First-principles data

Compound; Symmetry; System; Theory; Remark; Result
LuZr3; P-6m2; -; r2SCAN+SOC; -; volume 25 Å3/atom
Zr4W4Al3Ga; Amm2; -; SOGGA11; -; volume 19 Å3/atom
Nb2IrPt5; I4/mmm; -3% uniaxial strain along [100]; PET-OMat-S (machine-learned potential); without LO-TO splitting; highest phonon wavenumber at q = 0 (without LO–TO splitting) 188 cm-1
RbCrS2; R3m; -; HSE06; -; "lattice parameter a 3.664 Å; c 22.32 Å; mass density 3.871 g/cm^3; mean NN distance 2.650 Å; average distance d_avg from S to the 3 nearest atoms 2.459 Å"
BaRh2GeAs; I4mm; -1.5% biaxial strain in the (001) plane; LDA; -; electronic density of states near the Fermi level (within about 0.2 eV) 0.444 states/eV per atom
MgZnO2; Pmn21; -0.8% biaxial strain in the (001) plane; r2SCAN+D4; -; volume 12 Å3/atom
Ag2MnGeS4; I-4; -; HISS; -; total magnetic moment per atom 0.0 μ_B/atom
InGaN2; R3m; +1% biaxial strain in the (0001) plane; PBEsol; -; "strain-induced change in total energy 2.204 meV per atom; average in-plane stress (tensile positive) 3.048 GPa"
BaSrCu2P2; P-3m1; -; r2SCAN; -; electronic density of states near the Fermi level (within about 0.2 eV) 0.138 states/eV per atom
YScGe2O7; C2; -1.6% biaxial strain in the (001) plane; r2SCAN; -; lowest zone-centre optic mode frequency (negative when imaginary) 77.25 cm-1
TaVIr2O8; Immm; -0.5% biaxial strain in the (001) plane; optB88-vdW; -; total magnetic moment per atom 0.1 μ_B/atom
YCuO2; C2/m; -; r2SCAN+D3(BJ)-ATM; -; "mean electronic dielectric constant ε∞ 4.637; long-wavelength refractive index n∞ averaged over polarisation directions 2.153"